First-principles data

bare Al(111), ordered monolayer of the sulfonic acid C4H10O3S (R-SO3H → RSO3* + ½ H2, R = butyl), 3.63 molecules per nm², 1 per cell / BEEF-vdW on rev-vdW-DF2 geometries (remark: not checked against measurements; a thicker slab binds a little more weakly) / SAM formation energy per molecule vs the unfunctionalized surface and gas-phase precursor (negative if exothermic): -2.25 eV
H/c-TaN(100) (cubic phase) with 1.3 H atoms nm⁻² adsorbed on the originally clean surface, 0.77 nm² cell / r²SCAN+rVV10 (remark: from a provisional projection; the starting surface has a lower form) / mean ICOHP of the intact Ta–N back bonds before modification, for surface Ta bonded to 1 H of the added atoms: -4.08 eV / mean ICOHP of remaining tantalum–nitrogen back bonds after the modification at surface Ta attached to 1 added H: -3.58 eV
rutile SnO2 (P42/mnm), Sb on Sn's site next to a vacancy of O, in its lowest form at each charge / HSE (remark: the pair may not be bound; its two charges lie on unlike sites or axes; not checked against measurements) / trap level E_t − E_v (+3/+1): 1.63 eV / dε(+3/+1)/dP, referenced to the VBM: 1 meV/GPa / rate of change with pressure of E_C − E_T for the (+3/+1) level: 54 meV/GPa
amorphous In-Ga-Zn oxide (In:Ga:Zn = 2:1:2), O atom (bonded to 2 In, 1 Ga and 1 Zn; 3.06 Å from the defect) at an O vacancy with one H 2.2 Å away (charge -1; as H on metal; the missing O was bonded to 3 In and 1 Ga; the metals nearest to the vacant site are Ga at 1.6 Å, In at 2.2 Å, In at 2.5 Å, In at 2.5 Å and Ga at 3.4 Å) / r²SCAN (remark: not checked against measurements; a learned potential made the glass; it may ionize in a larger cell; metals trap two of the electrons, and in HSE06 such forms are almost never as stable as charge +1; without the cell's charged background, about 0.2 eV higher per unit of positive charge; with the core hole its sign may differ) / O 1s BE shift (initial state only) vs. mean O BE of the defect-free film: -0.06 eV / initial-state ΔBE(O 1s) vs. the same atom without the defect: -0.01 eV